crystal, symmetry, theory, remark, E_form [eV/atom]
trigonal vanadium tin platinum selenide VSn2Pt2Se10, "P-3m1, No. 164", r²SCAN+D3(BJ), doubtful: it includes the strain energy of another functional's geometry, -0.48
cubic iron nickel nitride Fe3NiN4, "P-43m, No. 215", PET-OMat-S (machine-learned potential), -, -0.10
orthorhombic intermetallic Pt5Ni, "Cmmm, No. 65", LDA, doubtful: it includes the strain energy of another functional's geometry, 0.00
Ta3Sb4, I4/mmm, HSE, doubtful: it includes the strain energy of another functional's geometry, -0.06
triclinic C8H9ClN2O3, "P-1, No. 2", r²SCAN+D3(BJ), -, -0.40
tetragonal PtScNS, "P4/mmm, No. 123", PET-OMat-S (machine-learned potential), -, -0.64
TaAg3, Pm-3m, r²SCAN, -, 0.71
Rb2PuCl6, P-3m1, PET-OMat-S (machine-learned potential), -, -2.10
orthorhombic intermetallic Ta2Nb3Hg, "Cmmm, No. 65", r²SCAN, -, 0.08
rhombohedral radium tin chloride RaSnCl6, "R-3, No. 148", PET-MAD-S 1.6 (machine-learned potential), -, -1.82
SrLa2RuO6, R-3, r²SCAN, -, -2.84
In2Ga3P2Sb3, R3m, r²SCAN, -, -0.23